Computed values

Formula & Space group & System & Theory & Result \\
\hline
Co2N & Pnnm & (010) surface, ending in half a plane of N over Co & DFT-r2SCAN & surface formation energy 1.60 J m⁻² \\
half-Heusler PdYSb & - & Ge at the Sb position, in the growth that favours it most & r²SCAN with HSE06 band edges & E$_{f}$(q = 0, E$_{F}$ = E$_{VBM}$) 0.41 eV; E$_{f}$(q = -1, E$_{F}$ = E$_{VBM}$) 0.42 eV \\